According to DFT (r2SCAN), InSrN [P4/nmm, no. 129] has a distance between the nearest indium and nitrogen atoms of 2.07 angstrom and a distance between the nearest strontium and nitrogen atoms of 2.55 angstrom.
According to DFT (r2SCAN), BaIn2O4 [Fd-3m] has a distance between the nearest indium and oxygen atoms of 2.22 angstrom and a distance between the nearest barium and oxygen atoms of 2.45 angstrom.
According to DFT (r2SCAN), Ni₃Ca₂ [Cmce, no. 64] has a shortest Ni–Ni distance of 2.38 angstrom and a distance between the nearest calcium and nickel atoms of 2.90 angstrom.
At the r²SCAN+rVV10 level, C₁₇H₁₂BrNO [P1̄, no. 2] shows a distance between the nearest hydrogen and nitrogen atoms of 1.01 angstrom, a distance between the nearest carbon and hydrogen atoms of 1.08 angstrom, a distance between the nearest carbon and oxygen atoms of 1.23 angstrom, a shortest C–C distance of 1.37 angstrom and a distance between the nearest carbon and bromine atoms of 1.90 angstrom.
According to DFT (r2SCAN), La3Pd4Pt2Si6 [P4mm] has a distance between the nearest palladium and silicon atoms of 2.46 angstrom, a distance between the nearest platinum and silicon atoms of 2.46 angstrom and a distance between the nearest lanthanum and silicon atoms of 3.24 angstrom.
At the DFT (r2SCAN) level, Al₂CaSiO₆ [C2, no. 5] shows a distance between the nearest silicon and oxygen atoms of 1.62 angstrom, a distance between the nearest aluminum and oxygen atoms of 1.72 angstrom and a distance between the nearest calcium and oxygen atoms of 2.37 angstrom.
According to DFT (r2SCAN), Au₂AsP₂ [C2/m, no. 12] has a shortest P–P distance of 2.20 angstrom, a distance between the nearest gold and phosphorus atoms of 2.35 angstrom and a distance between the nearest arsenic and phosphorus atoms of 2.36 angstrom.
At the DFT (r2SCAN) level, Ga₂Zn₂La [I4/mmm, no. 139] shows a shortest Ga–Ga distance of 2.51 angstrom, a distance between the nearest zinc and gallium atoms of 2.56 angstrom and a distance between the nearest lanthanum and gallium atoms of 3.28 angstrom.
At the r²SCAN+U level, Mn₄MgO₈ [Pc, no. 7] shows a distance between the nearest manganese and oxygen atoms of 1.84 angstrom and a distance between the nearest magnesium and oxygen atoms of 1.97 angstrom.
According to r²SCAN+U, VPO₄F [P1̄, no. 2] has a distance between the nearest phosphorus and oxygen atoms of 1.51 angstrom, a distance between the nearest vanadium and oxygen atoms of 1.84 angstrom and a distance between the nearest vanadium and fluorine atoms of 1.94 angstrom.
At the DFT (r2SCAN) level, CaCu(SeO3)2 [C2/c] shows a distance between the nearest selenium and oxygen atoms of 1.66 angstrom, a distance between the nearest copper and oxygen atoms of 1.93 angstrom and a distance between the nearest calcium and oxygen atoms of 2.43 angstrom.
According to DFT (r2SCAN), ZnVMg₁₄ [Amm2, no. 38] has a distance between the nearest magnesium and zinc atoms of 2.97 angstrom, a distance between the nearest magnesium and vanadium atoms of 2.98 angstrom and a shortest Mg–Mg distance of 3.04 angstrom.
At the DFT (r2SCAN) level, CuNi₂CoSc₄ [R3̄m, no. 166] shows a distance between the nearest scandium and nickel atoms of 2.69 angstrom, a distance between the nearest scandium and cobalt atoms of 2.70 angstrom and a distance between the nearest scandium and copper atoms of 2.76 angstrom.
According to r²SCAN+rVV10, TbRbSeS [R3m, no. 160] has a distance between the nearest terbium and sulfur atoms of 2.78 angstrom, a distance between the nearest terbium and selenium atoms of 2.88 angstrom and a distance between the nearest rubidium and sulfur atoms of 3.33 angstrom.
At the r²SCAN+U level, CrCaKO₄ [P2₁/m, no. 11] shows a distance between the nearest chromium and oxygen atoms of 1.69 angstrom, a distance between the nearest calcium and oxygen atoms of 2.34 angstrom and a distance between the nearest potassium and oxygen atoms of 2.70 angstrom.
At the r²SCAN+rVV10 level, TlLiCl₄ [P4̄2c, no. 112] shows a distance between the nearest lithium and chlorine atoms of 2.34 angstrom and a distance between the nearest thallium and chlorine atoms of 2.46 angstrom.